First-principles data

Crystal	Symmetry	Case	Method	Remark	Result
fluorinated monoclinic HfO2(001), with 7.6 bridging F per nm²	-	Al atom (bonded to 3 Cl, and to O of the surface) of intact adsorbed AlCl3, coverage 0.95 per nm²	r2SCAN ΔSCF on r2SCAN+rVV10 geometries	not checked against measurements; one of several forms of this termination; the surface is metastable, as it has a lower form	E_B(Al 2p3/2) − E_B(Al 2p3/2 of Al bonded to 3 Cl in gas-phase AlCl₃) -1.89 eV; initial-state component of the Al 2p3/2 binding energy shift with respect to Al coordinated by 3 Cl atoms in gaseous AlCl₃ -0.65 eV; final-state component ΔE_final of the Al 2p3/2 shift from Al bonded to 3 Cl in AlCl₃ gas -1.24 eV
GaN (gallium nitride)	-	Ge_Ga-Sc_Ga complex, charge +1	DFT (r2SCAN)	-	net Bader charge of one nitrogen atom located 1.1 Å from the centre of the defect -1.67 e; mean QTAIM charge q(N) of 2 atoms 2.5 Å from the centre of the defect -1.61 e; mean QTAIM charge q(N) of 2 atoms 2.6 Å from the centre of the defect -1.66 e; mean QTAIM charge q(Ga) of 4 atoms 2.8 Å from the centre of the defect 1.61 e; net Bader charge of one nitrogen atom located 3.3 Å from the centre of the defect -1.61 e; mean QTAIM charge q(N) of 2 atoms 3.5 Å from the centre of the defect -1.64 e
the gas-phase insertion GeH4 + SiF2 → GeH3SiHF2	-	-	transition-state theory with Eckart tunneling on PW6B95-D3(BJ)//ωB97X-D3(BJ)	the same calculation in ωB97M-V missed its lab check on rates; may be far slower at low pressure	common logarithm of the high-pressure limiting rate coefficient in cm³ molecule⁻¹ s⁻¹ at 100 °C -30.0; common logarithm of the high-pressure limiting rate coefficient in cm³ molecule⁻¹ s⁻¹ at 200 °C -26.3; common logarithm of the high-pressure limiting rate coefficient in cm³ molecule⁻¹ s⁻¹ at 300 °C -23.9; common logarithm of the high-pressure limiting rate coefficient in cm³ molecule⁻¹ s⁻¹ at 400 °C -22.1
SiH2Cl adsorbed on Co/Si-terminated CoSi(100) precovered with 1.9 (Cp) per nm²	-	1.56 nm² cell	rev-vdW-DF2	this method missed its lab check on clean surfaces	formation energy taking SiH₄(g), HCl(g) and H₂(g) as reference states -2.30 eV
triclinic Ge₄Se₃S	No. 2	point defect N_Se, an ordered alloy, on the 2i site with 3 Ge neighbours at a mean 2.56 Å	r2SCAN+rVV10	-	unpaired electron number in the q = 0 state 1; unpaired electron number in the q = -1 state 0.0
A-type lanthana	-	Y_La-Oᵢ complex, in its lowest form at each charge	hybrid DFT (HSE06)	not checked against measurements	shift of the defect formation energy on -1.5% hydrostatic volume change, q = -2, Fermi level pinned at the valence band maximum 195 meV; shift of the defect formation energy on +1.5% hydrostatic volume change, q = -2, Fermi level pinned at the valence band maximum -202 meV; strain-induced shift in formation energy under -2% in-plane biaxial strain on (001), q = -2, E_F = E_VBM 80 meV; strain-induced shift in formation energy under +2% in-plane biaxial strain on (001), q = -2, E_F = E_VBM -367 meV; change in defect formation energy at -1% strain under uniaxial stress along [100] for charge state -2, most favorable orientation, Fermi level at the VBM -74 meV; change in defect formation energy at +1% strain under uniaxial stress along [100] for charge state -2, most favorable orientation, Fermi level at the VBM -67 meV
a single Bi adatom on bare GaAs(110)	-	-	DFT-PBEsol	the same calculation in r2SCAN+rVV10 missed its lab check on barriers	E_a for hopping along the fast-diffusion direction 0.289 eV; hopping diffusion barrier along the second easiest direction 1.134 eV
monoclinic InGaZnO₄ (IGZO)	No. 10	Sn_Ga-V_Ga complex, with its cations ordered, net spin 1 μB at charge +1 and 2 μB at charge 0, in a metastable form at charge +1	DD-r2SCAN	may be a broken-symmetry spin state; one charge is never the lowest (negative U); the spin is unsure; the carrier's state changes on the way, so the curve is extrapolated; from an extrapolated curve; such barriers missed their lab check, and real ones can be far lower	classical activation energy for electron capture at charge +1, from the CC diagram 0.53 eV